Simulation summary

NiS (nickel monosulfide) in P63/mmc, No. 194, fixed NiSe cell | DFT-PBE | DOS within ~0.2 eV of E_F: 0.881 states/eV per atom | average Fermi velocity: 2.980 10⁵ m/s | maximum spin magnetic moment on a single atom: 0.000 μ_B [observed: unstrained NiS (NiAs type, P63/mmc): ordered moment 1.7 μB (for Ni, low-temperature phase, approximate)]
beta-cristobalite silicon dioxide in I-42d, No. 122 | RPBE | enthalpy of formation: -2.60 eV/atom [observed: SiO2 (phase not stated): formation enthalpy -3.147 eV/atom (298 K)]